{"compound": "a-GeAsSe (atomic ratio Ge:As:Se = 16:19:65)", "method": "r2SCAN with HSE06's shift", "remark": "a learned potential made the glass; this method failed a lab check: Tauc gap, between like materials", "calculated Tauc gap [eV]": 1.787}
{"compound": "a-Ta13.2La11.9Hf7.9O66.9", "method": "r2SCAN with HSE06's shift", "remark": "a learned potential made the glass", "calculated Tauc gap [eV]": 5.012, "refractive index at 633 nm": 2.089}
{"compound": "a-Si21.3Ca18.1O60.6", "method": "r2SCAN with HSE06's shift", "remark": "a learned potential made the glass", "calculated Tauc gap [eV]": 6.411, "refractive index at 633 nm": 1.626}
{"compound": "a-Ta22Te7.7O70.3", "method": "r2SCAN with HSE06's shift", "remark": "a learned potential made the glass", "calculated Tauc gap [eV]": 4.346, "refractive index at 633 nm": 2.118}
{"compound": "a-La25Hf11Al1.9O62.2", "method": "r2SCAN with HSE06's shift", "remark": "a learned potential made the glass", "calculated Tauc gap [eV]": 5.219, "refractive index at 633 nm": 2.047}
{"compound": "amorphous Si81Mg19 oxide", "method": "r2SCAN with HSE06's shift", "remark": "a learned potential made the glass", "calculated Tauc gap [eV]": 6.735, "refractive index at 633 nm": 1.519}
{"compound": "amorphous Hf72Zr17Ti11 oxide", "method": "r2SCAN with HSE06's shift", "remark": "a learned potential made the glass", "calculated Tauc gap [eV]": 4.466, "refractive index at 633 nm": 2.135}
{"compound": "amorphous Ge23In9Sb5Se63", "method": "r2SCAN with HSE06's shift", "remark": "a learned potential made the glass; this method failed a lab check: Tauc gap, between like materials", "calculated Tauc gap [eV]": 1.535}